Simulation summary

gaseous AcOtBu, name: tert-butyl acetate by binary-encounter-Bethe (BEB) theory on G0W0 levels//ωB97X-D3(BJ) (remark: not checked against measurements) => electron-impact ionization rate coefficient (Maxwellian electrons, kT = 2 eV) 2.3e-16 m³/s, electron-impact ionization rate coefficient (Maxwellian electrons, kT = 3 eV) 2.4e-15 m³/s, electron-impact ionization rate coefficient (Maxwellian electrons, kT = 5 eV) 1.9e-14 m³/s, electron-impact ionization rate coefficient (Maxwellian electrons, kT = 10 eV) 1.2e-13 m³/s